Computed values

Q: What does PBEsol+U+SOC give for BiPtDy (F4̄3m, No. 216)?
A: The density of states within about 0.4 eV of the Fermi level is 0.104 states/eV per atom, the largest spin moment on one atom is 4.890 μB and the largest orbital moment on one atom, in size is 2.258 μB.

Q: What does GGA-PBEsol give for MnGa2O4 (I-4)?
A: The formation energy is -1.66 eV/atom.

Q: What does r²SCAN give for MgB₂Se₄ (I4/m, No. 87)?
A: The static dielectric constant is 9.4.

Task: estimate the HSE result for Mg4GeSe4S (Cm).
Answer: calculated band gap 1.51 eV